Calculated properties

Sc$_{3}$Cu$_{2}$Ga (P-3m1) / DFT (r2SCAN) (remark: metallic, and in good metals electrons carry most of the heat) / bulk over shear modulus: 2.11 / longitudinal sound speed: 5.39 km/s / transverse sound speed: 2.91 km/s / mean sound speed: 3.24 km/s / Debye temperature: 371 K / minimum lattice thermal conductivity: 0.92 W/(m K)
half-Heusler TiNiGe (F-43m) / DFT (r2SCAN) / bulk over shear modulus: 1.70 / longitudinal sound speed: 6.52 km/s / transverse sound speed: 3.75 km/s / mean sound speed: 4.16 km/s / Debye temperature: 505 K / minimum lattice thermal conductivity: 1.3 W/(m K)
Ca2Cu2Ag (P4/mbm) / DFT (r2SCAN) (remark: metallic, and in good metals electrons carry most of the heat) / bulk over shear modulus: 2.80 / longitudinal sound speed: 3.85 km/s / transverse sound speed: 1.89 km/s / mean sound speed: 2.13 km/s / Debye temperature: 228 K / minimum lattice thermal conductivity: 0.55 W/(m K)
Ba$_{4}$AgAu$_{3}$ (Pm) / DFT (r2SCAN) (remark: metallic, and in good metals electrons carry most of the heat) / bulk over shear modulus: 2.46 / longitudinal sound speed: 2.51 km/s / transverse sound speed: 1.29 km/s / mean sound speed: 1.45 km/s / Debye temperature: 133 K / minimum lattice thermal conductivity: 0.27 W/(m K)
Ba$_{2}$Sn$_{6}$Bi (P-3m1) / DFT (r2SCAN) (remark: metallic, and in good metals electrons carry most of the heat) / bulk over shear modulus: 3.91 / longitudinal sound speed: 2.87 km/s / transverse sound speed: 1.25 km/s / mean sound speed: 1.42 km/s / Debye temperature: 132 K / minimum lattice thermal conductivity: 0.29 W/(m K)
Sc$_{5}$Hf$_{3}$As$_{8}$ (R-3m) / DFT (r2SCAN) (remark: metallic, and in good metals electrons carry most of the heat) / bulk over shear modulus: 1.50 / longitudinal sound speed: 5.35 km/s / transverse sound speed: 3.18 km/s / mean sound speed: 3.52 km/s / Debye temperature: 385 K / minimum lattice thermal conductivity: 0.88 W/(m K)
Zr$_{3}$AsTe$_{3}$ (P2$_{1}$/m) / r2SCAN+rVV10 (remark: metallic, and in good metals electrons carry most of the heat) / bulk over shear modulus: 1.53 / longitudinal sound speed: 4.14 km/s / transverse sound speed: 2.45 km/s / mean sound speed: 2.71 km/s / Debye temperature: 273 K / minimum lattice thermal conductivity: 0.57 W/(m K)
Fe$_{2}$Al$_{3}$ (I4/mmm) / DFT (r2SCAN) (remark: metallic, and in good metals electrons carry most of the heat) / bulk over shear modulus: 1.23 / longitudinal sound speed: 7.08 km/s / transverse sound speed: 4.42 km/s / mean sound speed: 4.87 km/s / Debye temperature: 626 K / minimum lattice thermal conductivity: 1.7 W/(m K)
SrGe$_{2}$O$_{3}$S$_{2}$ (P2$_{1}$/c) / DFT (r2SCAN) / bulk over shear modulus: 2.01 / longitudinal sound speed: 4.32 km/s / transverse sound speed: 2.36 km/s / mean sound speed: 2.64 km/s / Debye temperature: 296 K / minimum lattice thermal conductivity: 0.72 W/(m K)
NaMoP$_{2}$O$_{7}$ (P2$_{1}$/c) / r2SCAN+U / bulk over shear modulus: 1.67 / longitudinal sound speed: 5.90 km/s / transverse sound speed: 3.41 km/s / mean sound speed: 3.78 km/s / Debye temperature: 485 K / minimum lattice thermal conductivity: 1.3 W/(m K)
C$_{3}$H$_{7}$N$_{3}$O$_{5}$ (C2/c) / r2SCAN+rVV10 / bulk over shear modulus: 2.21 / longitudinal sound speed: 4.79 km/s / transverse sound speed: 2.55 km/s / mean sound speed: 2.85 km/s / Debye temperature: 417 K / minimum lattice thermal conductivity: 1.3 W/(m K)
La$_{4}$N$_{2}$S$_{3}$ (Pnnm) / DFT (r2SCAN) / bulk over shear modulus: 1.89 / longitudinal sound speed: 4.33 km/s / transverse sound speed: 2.41 km/s / mean sound speed: 2.69 km/s / Debye temperature: 278 K / minimum lattice thermal conductivity: 0.61 W/(m K)
Pt$_{8}$In (I4/mmm) / DFT (r2SCAN) (remark: metallic, and in good metals electrons carry most of the heat) / bulk over shear modulus: 3.74 / longitudinal sound speed: 4.14 km/s / transverse sound speed: 1.84 km/s / mean sound speed: 2.07 km/s / Debye temperature: 247 K / minimum lattice thermal conductivity: 0.69 W/(m K)
Sr$_{2}$Ca$_{2}$Pd$_{3}$ (C2/m) / DFT (r2SCAN) (remark: metallic, and in good metals electrons carry most of the heat) / bulk over shear modulus: 2.65 / longitudinal sound speed: 3.27 km/s / transverse sound speed: 1.64 km/s / mean sound speed: 1.84 km/s / Debye temperature: 182 K / minimum lattice thermal conductivity: 0.40 W/(m K)
CuAgAl$_{2}$ (P4/mmm) / DFT (r2SCAN) (remark: metallic, and in good metals electrons carry most of the heat) / bulk over shear modulus: 7.41 / longitudinal sound speed: 4.52 km/s / transverse sound speed: 1.53 km/s / mean sound speed: 1.74 km/s / Debye temperature: 211 K / minimum lattice thermal conductivity: 0.70 W/(m K)
Bi$_{2}$SbSe$_{4}$ (C2/m) / r2SCAN+rVV10 (remark: metallic, and in good metals electrons carry most of the heat) / bulk over shear modulus: 4.21 / longitudinal sound speed: 2.83 km/s / transverse sound speed: 1.20 km/s / mean sound speed: 1.36 km/s / Debye temperature: 130 K / minimum lattice thermal conductivity: 0.30 W/(m K)
ZnMnAs2O7 (P21/c) / r2SCAN+U / bulk over shear modulus: 2.87 / longitudinal sound speed: 6.06 km/s / transverse sound speed: 2.95 km/s / mean sound speed: 3.32 km/s / Debye temperature: 429 K / minimum lattice thermal conductivity: 1.3 W/(m K)
CuGeSe3 (C2/m) / r2SCAN+rVV10 (remark: metallic, and in good metals electrons carry most of the heat) / bulk over shear modulus: 1.80 / longitudinal sound speed: 3.34 km/s / transverse sound speed: 1.88 km/s / mean sound speed: 2.10 km/s / Debye temperature: 220 K / minimum lattice thermal conductivity: 0.49 W/(m K)
Ba$_{3}$IrN$_{3}$ (P6$_{3}$/m) / DFT (r2SCAN) (remark: metallic, and in good metals electrons carry most of the heat) / bulk over shear modulus: 1.88 / longitudinal sound speed: 3.80 km/s / transverse sound speed: 2.12 km/s / mean sound speed: 2.36 km/s / Debye temperature: 248 K / minimum lattice thermal conductivity: 0.56 W/(m K)
SrAuIn$_{6}$ (P4/mmm) / DFT (r2SCAN) (remark: metallic, and in good metals electrons carry most of the heat) / bulk over shear modulus: 3.30 / longitudinal sound speed: 3.04 km/s / transverse sound speed: 1.41 km/s / mean sound speed: 1.59 km/s / Debye temperature: 158 K / minimum lattice thermal conductivity: 0.36 W/(m K)
Nb$_{3}$Mn$_{8}$Ga (R3m) / DFT (r2SCAN) (remark: metallic, and in good metals electrons carry most of the heat) / bulk over shear modulus: 1.12 / longitudinal sound speed: 5.01 km/s / transverse sound speed: 3.20 km/s / mean sound speed: 3.52 km/s / Debye temperature: 432 K / minimum lattice thermal conductivity: 1.1 W/(m K)
Cu$_{7}$P$_{12}$S$_{9}$Br$_{7}$ (P6$_{3}$mc) / DFT (r2SCAN) / bulk over shear modulus: 2.00 / longitudinal sound speed: 3.49 km/s / transverse sound speed: 1.91 km/s / mean sound speed: 2.13 km/s / Debye temperature: 224 K / minimum lattice thermal conductivity: 0.51 W/(m K)
K$_{2}$[B(OH)$_{3}$](C$_{2}$O$_{4}$) (Pnma) / r2SCAN+rVV10 / bulk over shear modulus: 3.67 / longitudinal sound speed: 4.60 km/s / transverse sound speed: 2.06 km/s / mean sound speed: 2.32 km/s / Debye temperature: 304 K / minimum lattice thermal conductivity: 0.94 W/(m K)
Sc$_{8}$Cu$_{2}$In (C2/m) / DFT (r2SCAN) (remark: metallic, and in good metals electrons carry most of the heat) / bulk over shear modulus: 2.19 / longitudinal sound speed: 5.09 km/s / transverse sound speed: 2.71 km/s / mean sound speed: 3.03 km/s / Debye temperature: 324 K / minimum lattice thermal conductivity: 0.76 W/(m K)
SrPtCu (Imma) / DFT (r2SCAN) (remark: metallic, and in good metals electrons carry most of the heat) / bulk over shear modulus: 2.51 / longitudinal sound speed: 3.81 km/s / transverse sound speed: 1.94 km/s / mean sound speed: 2.17 km/s / Debye temperature: 242 K / minimum lattice thermal conductivity: 0.60 W/(m K)
CuBe$_{2}$GaTe$_{4}$ (I-42m) / r2SCAN+rVV10 / bulk over shear modulus: 1.74 / longitudinal sound speed: 4.35 km/s / transverse sound speed: 2.48 km/s / mean sound speed: 2.76 km/s / Debye temperature: 282 K / minimum lattice thermal conductivity: 0.61 W/(m K)
Ag3PO4 (C2/c) / DFT (r2SCAN) / bulk over shear modulus: 6.49 / longitudinal sound speed: 4.02 km/s / transverse sound speed: 1.44 km/s / mean sound speed: 1.63 km/s / Debye temperature: 202 K / minimum lattice thermal conductivity: 0.66 W/(m K)
Sn$_{6}$Se$_{5}$S (C2/m) / r2SCAN+rVV10 (remark: metallic, and in good metals electrons carry most of the heat) / bulk over shear modulus: 1.73 / longitudinal sound speed: 4.07 km/s / transverse sound speed: 2.32 km/s / mean sound speed: 2.58 km/s / Debye temperature: 258 K / minimum lattice thermal conductivity: 0.55 W/(m K)
Sr$_{2}$AgAuP$_{2}$ (P-6m2) / DFT (r2SCAN) (remark: metallic, and in good metals electrons carry most of the heat) / bulk over shear modulus: 1.63 / longitudinal sound speed: 4.32 km/s / transverse sound speed: 2.51 km/s / mean sound speed: 2.78 km/s / Debye temperature: 291 K / minimum lattice thermal conductivity: 0.64 W/(m K)
BaCu$_{2}$SbAs (P4/nmm) / DFT (r2SCAN) (remark: metallic, and in good metals electrons carry most of the heat) / bulk over shear modulus: 2.16 / longitudinal sound speed: 3.94 km/s / transverse sound speed: 2.11 km/s / mean sound speed: 2.35 km/s / Debye temperature: 250 K / minimum lattice thermal conductivity: 0.58 W/(m K)
AgNi(SO$_{4}$)$_{2}$ (P-1) / r2SCAN+U / bulk over shear modulus: 1.19 / longitudinal sound speed: 4.02 km/s / transverse sound speed: 2.53 km/s / mean sound speed: 2.79 km/s / Debye temperature: 358 K / minimum lattice thermal conductivity: 0.94 W/(m K)
CsAuS (Cmcm) / r2SCAN+rVV10 / bulk over shear modulus: 2.36 / longitudinal sound speed: 2.21 km/s / transverse sound speed: 1.15 km/s / mean sound speed: 1.29 km/s / Debye temperature: 120 K / minimum lattice thermal conductivity: 0.25 W/(m K)